Simulation summary

crystal, space group, case, theory, remark, result
hexagonal La2O3, -, "substitutional chromium impurity at the lanthanum site (CrLa), spin-polarized, total moment 5 μB at charge state -2 and 4 μB at charge state -3", HISS, one charge is never the lowest (negative U); the spin is unsure; it has rearranged away from the named sites; the host also self-traps holes; such values missed their lab check, emission width at 0 K (hole capture at charge -3) 0.39 eV
wurtzite AlN, P63mc, "Na on Al's site, net spin 2 μB at charge 0 and 1 μB at charge -1, in a metastable form at charge -1", DD-r2SCAN, such values missed their lab check, emission width at 0 K (electron capture at charge 0) 0.55 eV; emission width at 0 K (hole capture at charge -1) 0.50 eV